{"compound": "zirconium niobium iron phosphide (ZrNbFe2P2)", "space_group": "#31", "method": "r²SCAN", "crystal density [g/cm3]": 7.517, "⟨d_NN⟩ [Å]": 2.370, "unit-cell edge length a [Å]": 3.654, "cell parameter along the b axis [Å]": 6.218, "c [Å]": 6.958, "mean interatomic distance between zirconium and its 16 nearest neighbouring atoms [Å]": 2.891}
{"compound": "strontium tin telluride (SrSn2Te3)", "space_group": "#71", "method": "MACE-MPA-0 (machine-learned potential)", "volume per atom [Å^3/atom]": 34.9}
{"compound": "SiSn", "space_group": "Fmmm", "system": "(001) surface, 5.5 Å film, hydrogen-capped", "method": "PBEsol", "γ (relative to bulk and molecular H2) [J m⁻²]": 0.741}
{"compound": "Ba2CN2Br2", "space_group": "#12", "system": "(010) face, 6.9 Å thick film", "method": "LDA", "E_vac − E_CBM [eV]": 1.44}
{"compound": "Ag3Al", "space_group": "P-6m2", "system": "(11-20) surface, 5.8 Å film", "method": "PBEsol", "workfunction [eV]": 4.25}
{"compound": "intermetallic Pd4CuIn3", "space_group": "#123", "system": "Pd-site Cd (Cd_Pd) (8-fold site), 1 out of 16", "method": "r²SCAN", "unit-cell edge length a [Å]": 3.253, "c [Å]": 12.61, "mean dopant–neighbour distance over the 8 closest atoms [Å]": 2.949, "ΔV/V (per-atom volumes) [%]": 1.684}
{"compound": "molybdenum boride (MoB3)", "space_group": "#166", "system": "B-site P (P_B), 1 out of 24", "method": "TM", "density of states within about 0.4 eV of the Fermi energy [states/eV per atom]": 0.225}
{"compound": "B4AlSb2PAs2", "space_group": "Imm2", "method": "r²SCAN", "harmonic mean of the directional hole effective masses [m0]": 0.223, "excess enthalpy over a mechanical mixture of Imm2 B4AlP3As2 and Imm2 B4AlSb3As2 [meV per atom]": 2.153}